Computed values

formula & case & method & remark & result \\
\hline
OH-terminated amorphous SiO$_{2}$ (4.1 OH nm⁻²) & tetrakis(dimethylamido)hafnium adsorbed on a full inhibitor layer of bis(dimethylamino)dimethylsilane (bound by SiMe2(NMe2)2 + H* → SiC4H12N* + C2H7N; 2.1 per nm²), simulation cell cross-section 1.45 nm² & transition-state theory on ωB97M-V//r2SCAN+rVV10 & not checked against measurements; one patch of a glass that a learned potential made; the slab has a lower form; with estimated vibrations & log10 k$_{des}$ (k$_{des}$ in s⁻¹) for desorption of the intact molecule at 150 °C 10.3; log10 k$_{des}$ (k$_{des}$ in s⁻¹) for desorption of the intact molecule at 250 °C 12.0 \\
OH-terminated amorphous Al$_{2}$O$_{3}$ (7.2 OH nm⁻²) & MoO2Cl2 adsorbed on a full inhibitor layer of dichlorodimethylsilane (bound by SiMe2Cl2 + H* → SiC2H6Cl* + HCl; 3.6 per nm²), simulation cell cross-section 1.11 nm² & transition-state theory on optB88-vdW//r2SCAN+rVV10 & not checked against measurements; one patch of a glass that a learned potential made; the slab has a lower form; with estimated vibrations & log10 k$_{des}$ (k$_{des}$ in s⁻¹) for desorption of the intact molecule at 250 °C 12.6 \\
clean (111) surface of copper & tricarbonyl(2,3-dimethylbutadiene)ruthenium adsorbed on a full inhibitor layer of aniline (bound by aniline → C6H6N* + ½ H2; 5.4 per nm²), simulation cell cross-section 1.48 nm² & transition-state theory on optB88-vdW//r2SCAN+rVV10 & not checked against measurements; with estimated vibrations & log10 k$_{des}$ (k$_{des}$ in s⁻¹) for desorption of the intact molecule at 150 °C 12.3 \\
amorphous Si$_{3}$N$_{4}$ with surface densities of 4.3 NH$_{2}$ and 4.3 NH per nm² & tetrakis(dimethylamido)hafnium adsorbed on a full inhibitor layer of acetylacetone (enol) (bound by Hacac + NH2* → C5H7O2* + NH3; 3.4 per nm²), simulation cell cross-section 1.16 nm² & transition-state theory on r2SCAN+rVV10 & not checked against measurements; one patch of a glass that a learned potential made; the slab has a lower form; with estimated vibrations & log10 k$_{des}$ (k$_{des}$ in s⁻¹) for desorption of the intact molecule at 150 °C 11.9 \\
Cu$_{2}$O(100) with a bridging OH density of 5.6 nm⁻², as a model of the native oxide on Cu & H2 adsorbed on a full inhibitor layer of acetic acid (bound by AcOH + OH* → C2H3O2* + H2O; 5.6 per nm²), simulation cell cross-section 1.43 nm² & transition-state theory on optB88-vdW//r2SCAN+rVV10 & r2SCAN+rVV10 missed its lab check on layers' densities and losses; the reference surface relaxed to a lower form & log10 k$_{des}$ (k$_{des}$ in s⁻¹) for desorption of the intact molecule at 450 °C 13.1 \\
a-WO$_{3}$ surface (4.1 OH nm⁻²) representing the native oxide of tungsten & MoO2Cl2 adsorbed on a full inhibitor layer of (dimethylamino)trimethylsilane (bound by SiMe3(NMe2) + H* → SiC3H9* + C2H7N; 2.7 per nm²), less one molecule per cell,, simulation cell cross-section 1.46 nm² & transition-state theory on rev-vdW-DF2//r2SCAN+rVV10 & not checked against measurements; one patch of a glass that a learned potential made; with estimated vibrations & log10 k$_{des}$ (k$_{des}$ in s⁻¹) for desorption of the intact molecule at 250 °C 12.4 \\
clean TiN(100) surface & bis(tert-butylimido)bis(dimethylamido)molybdenum adsorbed on a full inhibitor layer of ethanol (bound by EtOH → C2H5O* + ½ H2; 6.7 per nm²), less one molecule per cell,, simulation cell cross-section 1.78 nm² & transition-state theory on r2SCAN+rVV10 & not checked against measurements; with estimated vibrations & log10 k$_{des}$ (k$_{des}$ in s⁻¹) for desorption of the intact molecule at 150 °C 12.6 \\
clean (0001) surface of ruthenium & bis(ethylcyclopentadienyl)ruthenium adsorbed on a full inhibitor layer of hexamethyldisilazane (bound by SiMe3(NHSiMe3) → Si2C6H18N* + ½ H2; 1.9 per nm²), simulation cell cross-section 1.57 nm² & transition-state theory on rev-vdW-DF2//r2SCAN+rVV10 & not checked against measurements; with estimated vibrations & log10 k$_{des}$ (k$_{des}$ in s⁻¹) for desorption of the intact molecule at 150 °C 12.1 \\
H/Si(100)-(2×1) at one H per dimer atom & dicarbonyl(methylcyclopentadienyl)(nitrosyl)molybdenum adsorbed, simulation cell cross-section 1.18 nm² & transition-state theory on r2SCAN+rVV10 & not checked against measurements & log10 k$_{des}$ (k$_{des}$ in s⁻¹) for desorption of the intact molecule at 150 °C 12.2 \\
clean (110) surface of tungsten & (cyclopentadienyl)tris(dimethylamido)hafnium adsorbed on a full inhibitor layer of acetylacetone (enol) (bound by Hacac → C5H7O2* + ½ H2; 2.7 per nm²), simulation cell cross-section 1.48 nm² & transition-state theory on rev-vdW-DF2//r2SCAN+rVV10 & not checked against measurements; with estimated vibrations & log10 k$_{des}$ (k$_{des}$ in s⁻¹) for desorption of the intact molecule at 150 °C 12.3 \\
wz-CoO(0001) with 5.7 bridging OH nm⁻², as a model of the native oxide on cobalt & bis(ethylcyclopentadienyl)ruthenium adsorbed on a full inhibitor layer of butanethiol (bound by BuSH + OH* → C4H9S* + H2O; 5.7 per nm²), less one molecule per cell,, simulation cell cross-section 1.40 nm² & transition-state theory on HSE06-D3(BJ)//r2SCAN+rVV10 & not checked against measurements; with estimated vibrations & log10 k$_{des}$ (k$_{des}$ in s⁻¹) for desorption of the intact molecule at 150 °C 12.6 \\
bare Mo(110) & HfCl4 adsorbed on a full inhibitor layer of 3-hexyne (bound by hexyne → C6H9* + ½ H2; 3.3 per nm²), 1.54 nm² cell & transition-state theory on rev-vdW-DF2//r2SCAN+rVV10 & not checked against measurements; with estimated vibrations & log10 k$_{des}$ (k$_{des}$ in s⁻¹) for desorption of the intact molecule at 150 °C 12.7 \\
amorphous HfO2 with 6.7 OH per nm² & inhibitor layer of pyridine (bound by pyridine → pyridine*), 1.19 nm² cell, 0.8 molecules per nm² & transition-state theory on optB88-vdW//r2SCAN+rVV10 & r2SCAN+rVV10 missed its lab check on layers' densities and losses; one patch of a glass that a learned potential made; this layer may not form & log10 k$_{des}$ (k$_{des}$ in s⁻¹) for desorption of the intact molecule at 150 °C 1.8; log10 k$_{des}$ (k$_{des}$ in s⁻¹) for desorption of the intact molecule at 250 °C 4.8; log10 k$_{des}$ (k$_{des}$ in s⁻¹) for desorption of the intact molecule at 350 °C 6.7; log10 k$_{des}$ (k$_{des}$ in s⁻¹) for desorption of the intact molecule at 450 °C 8.1 \\
hydroxylated monoclinic ZrO$_{2}$($\bar{1}$11) facet bearing 4.5 bridging OH groups per square nanometer & bis(ethylcyclopentadienyl)ruthenium adsorbed on a full inhibitor layer of bis(dimethylamino)dimethylsilane (bound by SiMe2(NMe2)2 + H* → SiC4H12N* + C2H7N; 2.3 per nm²), simulation cell cross-section 1.33 nm² & transition-state theory on ωB97M-V//r2SCAN+rVV10 & not checked against measurements; the reference layer relaxed to a lower form; with estimated vibrations & log10 k$_{des}$ (k$_{des}$ in s⁻¹) for desorption of the intact molecule at 150 °C 11.6; log10 k$_{des}$ (k$_{des}$ in s⁻¹) for desorption of the intact molecule at 250 °C 12.9 \\
AlN(0001) with 3/4 ML NH$_{2}$ and 1/4 ML NH$_{3}$ on the top-layer Al atoms & MoO2Cl2 adsorbed, simulation cell cross-section 1.00 nm² & transition-state theory on ωB97M-V//r2SCAN+rVV10 & not checked against measurements; includes a surface proton's move; the polar slab has an unscreened field & log10 k$_{des}$ (k$_{des}$ in s⁻¹) for desorption of the intact molecule at 150 °C 12.3 \\